Simulation summary

Sr₃Y(BO₃)₃ (space group R3̄), at 300 K / r2SCAN meta-GGA / grain-interior phonon thermal conductivity parallel to a at 100 nm grain size: 0.92 W m-1 K-1 / phonon thermal conductivity in the b direction inside one 100 nm grain: 0.92 W m-1 K-1 / κL along c in a single 100 nm grain: 1.2 W m-1 K-1
CdP₄ (space group P2₁/c), at 300 K / r2SCAN meta-GGA / grain-interior phonon thermal conductivity parallel to a at 100 nm grain size: 0.71 W m-1 K-1 / phonon thermal conductivity in the b direction inside one 100 nm grain: 1.4 W m-1 K-1 / κL along c in a single 100 nm grain: 1.2 W m-1 K-1
Sr₄OF₆ (space group P4₂/nmc), at 300 K / r2SCAN meta-GGA / grain-interior phonon thermal conductivity parallel to a at 100 nm grain size: 3.5 W m-1 K-1 / phonon thermal conductivity in the b direction inside one 100 nm grain: 3.5 W m-1 K-1 / κL along c in a single 100 nm grain: 3.4 W m-1 K-1
ZnPdScO₄ (space group C2/c), at 600 K / r2SCAN meta-GGA / grain-interior phonon thermal conductivity parallel to a at 100 nm grain size: 6.3 W m-1 K-1 / phonon thermal conductivity in the b direction inside one 100 nm grain: 5.0 W m-1 K-1 / κL along c in a single 100 nm grain: 5.1 W m-1 K-1
InVO₄ (space group Pnc2), at 600 K / r2SCAN meta-GGA / grain-interior phonon thermal conductivity parallel to a at 100 nm grain size: 3.3 W m-1 K-1 / phonon thermal conductivity in the b direction inside one 100 nm grain: 2.4 W m-1 K-1 / κL along c in a single 100 nm grain: 1.8 W m-1 K-1
Ag₄SnP₁₀ (space group R3m), at 600 K / r2SCAN meta-GGA (remark: metallic, and in good metals electrons carry most of the heat; the lattice part leaves out scattering by electrons, so may be too high) / grain-interior phonon thermal conductivity parallel to a at 100 nm grain size: 0.84 W m-1 K-1 / phonon thermal conductivity in the b direction inside one 100 nm grain: 0.84 W m-1 K-1 / κL along c in a single 100 nm grain: 0.92 W m-1 K-1
Ag₂Mn(BO₃)₂ (space group R3̄), at 600 K / r2SCAN+U / grain-interior phonon thermal conductivity parallel to a at 100 nm grain size: 2.0 W m-1 K-1 / phonon thermal conductivity in the b direction inside one 100 nm grain: 2.0 W m-1 K-1 / κL along c in a single 100 nm grain: 0.82 W m-1 K-1
GaMoF₆ (space group R3̄), at 600 K / r2SCAN+U / grain-interior phonon thermal conductivity parallel to a at 100 nm grain size: 3.6 W m-1 K-1 / phonon thermal conductivity in the b direction inside one 100 nm grain: 3.6 W m-1 K-1 / κL along c in a single 100 nm grain: 5.0 W m-1 K-1
FeGeOS (space group Pca2₁), at 300 K / r2SCAN meta-GGA / grain-interior phonon thermal conductivity parallel to a at 100 nm grain size: 1.1 W m-1 K-1 / phonon thermal conductivity in the b direction inside one 100 nm grain: 1.8 W m-1 K-1 / κL along c in a single 100 nm grain: 2.1 W m-1 K-1
Al2CO (space group P-4m2), at 600 K / r2SCAN meta-GGA / grain-interior phonon thermal conductivity parallel to a at 100 nm grain size: 19 W m-1 K-1 / phonon thermal conductivity in the b direction inside one 100 nm grain: 19 W m-1 K-1 / κL along c in a single 100 nm grain: 13 W m-1 K-1
InGa₂F₉ (space group P321), at 600 K / r2SCAN meta-GGA / grain-interior phonon thermal conductivity parallel to a at 100 nm grain size: 1.6 W m-1 K-1 / phonon thermal conductivity in the b direction inside one 100 nm grain: 1.6 W m-1 K-1 / κL along c in a single 100 nm grain: 2.7 W m-1 K-1
Ca₃FeN₃ (space group P6₃/m), at 600 K / r2SCAN meta-GGA / grain-interior phonon thermal conductivity parallel to a at 100 nm grain size: 2.1 W m-1 K-1 / phonon thermal conductivity in the b direction inside one 100 nm grain: 2.1 W m-1 K-1 / κL along c in a single 100 nm grain: 3.0 W m-1 K-1
Mg4MnO5 (space group C2/m), at 600 K / r2SCAN+U / grain-interior phonon thermal conductivity parallel to a at 100 nm grain size: 5.8 W m-1 K-1 / phonon thermal conductivity in the b direction inside one 100 nm grain: 7.4 W m-1 K-1 / κL along c in a single 100 nm grain: 5.0 W m-1 K-1
Ca₂LuNbO₆ (space group P2₁/c), at 600 K / r2SCAN meta-GGA / grain-interior phonon thermal conductivity parallel to a at 100 nm grain size: 1.7 W m-1 K-1 / phonon thermal conductivity in the b direction inside one 100 nm grain: 1.6 W m-1 K-1 / κL along c in a single 100 nm grain: 1.7 W m-1 K-1
ordered Mg₀.₅Zn₀.₅Te (space group Pmn2₁), at 300 K / r2SCAN+rVV10 / grain-interior phonon thermal conductivity parallel to a at 100 nm grain size: 5.1 W m-1 K-1 / phonon thermal conductivity in the b direction inside one 100 nm grain: 3.9 W m-1 K-1 / κL along c in a single 100 nm grain: 3.9 W m-1 K-1
TlNdTe₂ (space group R3̄m), at 300 K / r2SCAN+rVV10 / grain-interior phonon thermal conductivity parallel to a at 100 nm grain size: 1.1 W m-1 K-1 / phonon thermal conductivity in the b direction inside one 100 nm grain: 1.1 W m-1 K-1 / κL along c in a single 100 nm grain: 0.75 W m-1 K-1
defect chalcopyrite CdGa₂Se₄, at 300 K / r2SCAN+rVV10 / grain-interior phonon thermal conductivity parallel to a at 100 nm grain size: 2.4 W m-1 K-1 / phonon thermal conductivity in the b direction inside one 100 nm grain: 2.4 W m-1 K-1 / κL along c in a single 100 nm grain: 2.7 W m-1 K-1
As₂P (space group C2/m), at 300 K / r2SCAN+rVV10 / grain-interior phonon thermal conductivity parallel to a at 100 nm grain size: 1.8 W m-1 K-1 / phonon thermal conductivity in the b direction inside one 100 nm grain: 16 W m-1 K-1 / κL along c in a single 100 nm grain: 2.1 W m-1 K-1
SrPt₂O₆ (space group P3̄1m), at 300 K / r2SCAN meta-GGA (remark: metallic, and in good metals electrons carry most of the heat; the lattice part leaves out scattering by electrons, so may be too high) / grain-interior phonon thermal conductivity parallel to a at 100 nm grain size: 6.7 W m-1 K-1 / phonon thermal conductivity in the b direction inside one 100 nm grain: 6.7 W m-1 K-1 / κL along c in a single 100 nm grain: 2.2 W m-1 K-1
wurtzite BP, at 600 K / r2SCAN meta-GGA / grain-interior phonon thermal conductivity parallel to a at 100 nm grain size: 66 W m-1 K-1 / phonon thermal conductivity in the b direction inside one 100 nm grain: 66 W m-1 K-1 / κL along c in a single 100 nm grain: 54 W m-1 K-1
orthorhombic Sr₂Si, at 300 K / r2SCAN meta-GGA / grain-interior phonon thermal conductivity parallel to a at 100 nm grain size: 1.1 W m-1 K-1 / phonon thermal conductivity in the b direction inside one 100 nm grain: 1.3 W m-1 K-1 / κL along c in a single 100 nm grain: 1.2 W m-1 K-1
GdSF (space group P4/nmm), at 300 K / r2SCAN meta-GGA / grain-interior phonon thermal conductivity parallel to a at 100 nm grain size: 4.0 W m-1 K-1 / phonon thermal conductivity in the b direction inside one 100 nm grain: 4.0 W m-1 K-1 / κL along c in a single 100 nm grain: 3.0 W m-1 K-1
Ba₂Sn (space group Pnma), at 300 K / r2SCAN meta-GGA / grain-interior phonon thermal conductivity parallel to a at 100 nm grain size: 0.62 W m-1 K-1 / phonon thermal conductivity in the b direction inside one 100 nm grain: 0.66 W m-1 K-1 / κL along c in a single 100 nm grain: 0.66 W m-1 K-1
Ca₃BiN (space group P6₃/mmc), at 300 K / r2SCAN+rVV10 / grain-interior phonon thermal conductivity parallel to a at 100 nm grain size: 1.8 W m-1 K-1 / phonon thermal conductivity in the b direction inside one 100 nm grain: 1.8 W m-1 K-1 / κL along c in a single 100 nm grain: 9.5 W m-1 K-1